Computed values

PBEsol ΔSCF on HSE06 geometries run on a-Al2O3-coated a-SiO2, Al atom (bonded to 4 O at 1.70 to 1.80 Å; 2.3 Å from the defect's centre; at the interface) at interstitial H (charge +1; 1.5 Å into the amorphous SiO2 from the interface) in a stack (remark: atoms' shifts narrowly missed their lab check; one small model of the interface; includes a wider rearrangement of the stack; the frozen core made Al's shifts 12% off in test molecules) finished: final-state contribution to the Al 2p core-level shift relative to the same atom without the defect = 0.06 eV